Crystal & Symmetry & System & Functional & Remark & Result \\
\hline
SrAu2Cu & R-3m & - & MS-PBEl & - & calculated band gap 0.0 eV \\
orthorhombic ScGe & Pnma, #62 & - & WC & - & D(E) averaged from about 0.2 eV below to about 0.2 eV above E$_{F}$ 0.471 states/eV per atom \\
tetragonal LaAg$_{2}$SnGe & I4mm, #107 & (100)-oriented surface, 6.6 Å thick & DFT (PBEsol) & - & surface energy γ 1.2 J m⁻² \\
ZrMoSi & Pnma & - & DFT-LDA & - & D(E) averaged from about 0.4 eV below to about 0.4 eV above E$_{F}$ 0.489 states/eV per atom \\
cubic Mg$_{2}$AuAg & Fm$\bar{3}$m, #225 & (110)-oriented surface, 6.9 Å thick & TM & doubtful & D(E) averaged from about 0.2 eV below to about 0.2 eV above E$_{F}$ 0.412 states/eV per atom \\
trigonal CsRbMgFeH$_{6}$ & P3m1, #156 & - & AM05 & - & Debye characteristic temperature from elastic data 268.5 K \\
cubic Cs$_{2}$RbCrF$_{6}$ & Fm$\bar{3}$m, #225 & - & HSE06 hybrid DFT & - & largest single-site spin moment (m$_{max}$) 2.588 μB \\
CsHgBrI2 & P21/m & (110) surface, 10.2 Å film & r2SCAN meta-GGA & - & calculated band gap 2.7 eV \\
monoclinic Ir$_{3}$Rh$_{5}$Sn$_{4}$ & Pm, #6 & - & vdW-DF3-opt2 & - & D(E) averaged from about 0.4 eV below to about 0.4 eV above E$_{F}$ 0.683 states/eV per atom \\
tetragonal RuIr$_{8}$ & I4/mmm, #139 & (110)-oriented surface, 17.2 Å thick & HISS & - & calculated band gap 0.0 eV \\
tetragonal La$_{2}$Ni$_{3}$MnGe$_{4}$ & P$\bar{4}$m2, #115 & substitutional Al impurity at the Ge site (site 1 of 3), on 1 of 16 sublattice sites & PET-OMat-S (machine-learned potential) & - & energy of substitution 0.0 eV \\
trigonal HfOsAs & P31m, #157 & neutral Os-site vacancy, periodic cell with 27 atoms & TASK & - & D(E) averaged from about 0.4 eV below to about 0.4 eV above E$_{F}$ 0.338 states/eV per atom \\
rhombohedral CaSnO$_{3}$ & R$\bar{3}$, #148 & substitutional Sc impurity at the Sn site, on 1 of 8 sublattice sites & DFT-LDA & - & total magnetization of the cell 0.998 μB; largest single-site spin moment (m$_{max}$) 0.116 μB \\
orthorhombic PtGe & - & (110)-oriented surface, 6.2 Å thick & r2SCAN meta-GGA & - & D(E) averaged from about 0.2 eV below to about 0.2 eV above E$_{F}$ 0.360 states/eV per atom \\
hexagonal Sc$_{3}$C$_{2}$Sb & P6$_{3}$/mmc, #194 & substitutional Nb impurity at the Sc site (3-fold site), on 1 of 18 sublattice sites & r²SCAN+D3(BJ)-ATM & doubtful: the cells may differ in a second way, such as a distortion that only some of them made, so their differences needn't come from the stated change & energy of substitution -1.2 eV \\
trigonal CsSnBiBr$_{6}$ & P$\bar{3}$1c, #163 & - & r2SCAN meta-GGA & - & calculated band gap 2.8 eV \\
Ag2SnS2Te & Cmc21 & (100) surface, 12.3 Å film & r2SCAN meta-GGA & - & ionization energy 5.5 eV \\
rhombohedral Sr$_{3}$Au$_{2}$Al$_{7}$ & R$\bar{3}$m, #166 & - & rMS-RPBEl & - & D(E) averaged from about 0.4 eV below to about 0.4 eV above E$_{F}$ 0.394 states/eV per atom \\
MgIn9Ga2 & P4/mmm & neutral In vacancy (site 3 of 4), 24-atom cell & DFT (PBEsol) & - & mean radial displacement of the defect's first coordination shell (positive outward) -0.070 Å; greatest distance moved by any host atom 0.503 Å \\
LaIr$_{4}$Ge$_{6}$ & - & (001) surface slab, ~9 Å thick, indexed on the ordered crystal's axes & DFT (PBEsol) & - & cell length a 6.653 Å; mean NN distance 2.496 Å; vertical height h between the lowest and highest atoms 8.325 Å \\
tetragonal Ti$_{5}$AuIn$_{4}$ & P4/mmm, #123 & - & r2SCAN meta-GGA & - & heat of formation -0.3 eV/atom \\
Hf2ZrTi2S10 & C2/m & - & HSE06+D3(BJ) & - & calculated direct gap E$_{g}$,dir 1.343 eV \\
Ba2WAlO6 & Fm-3m & Zn substituting for Al, 1 in 4 & r2SCAN meta-GGA & - & energy of substitution 2.0 eV \\
MgZn$_{2}$P$_{2}$ & - & (11$\bar{2}$0) surface slab, ~8 Å thick, indexed on the ordered crystal's axes & r2SCAN meta-GGA & - & ionization energy 4.8 eV \\
rhombohedral Mg$_{4}$AuZn$_{3}$ & R$\bar{3}$m, #166 & (10$\bar{1}$0)-oriented surface, 5.3 Å thick & PET-MAD-S 1.6 (machine-learned potential) & - & surface energy γ 0.8 J m⁻² \\
hexagonal LaC$_{8}$ & P6/mmm, #191 & (10$\bar{1}$1)-oriented surface, 9.5 Å thick & DFT (PBEsol) & - & E$_{vac}$ − E$_{F}$ 2.0 eV \\
orthorhombic BeZn$_{2}$SSe$_{2}$ & Imm2, #44 & - & r2SCAN meta-GGA & - & effective mass of electrons 0.20 m_e \\
tetragonal ScTi$_{2}$InC & P4/mmm, #123 & neutral In-site vacancy, periodic cell with 30 atoms & r²SCAN+SOC & - & D(E) averaged from about 0.4 eV below to about 0.4 eV above E$_{F}$ 0.790 states/eV per atom \\
orthorhombic Zr$_{2}$WMoS$_{8}$ & Pmm2, #25 & substitutional P impurity at the S site (next to 2 Mo and 1 Zr), on 1 of 16 sublattice sites & r²SCAN+D3(BJ) & - & energy of substitution 1.5 eV \\
rhombohedral AuSn$_{2}$Bi & R$\bar{3}$m, #166 & (11$\bar{2}$0)-oriented surface, 8.5 Å thick & rMS-RPBEl & - & E$_{vac}$ − E$_{F}$ 4.1 eV \\
rhombohedral Hf$_{2}$NbMo$_{3}$ & R$\bar{3}$m, #166 & substitutional W impurity at the Hf site, on 1 of 8 sublattice sites & r2SCAN meta-GGA & - & D(E) averaged from about 0.4 eV below to about 0.4 eV above E$_{F}$ 0.565 states/eV per atom \\
monoclinic GeC$_{7}$ & Cm, #8 & - & HSE06+BSE & - & refractive index at 589 nm including excitonic effects 2.648 \\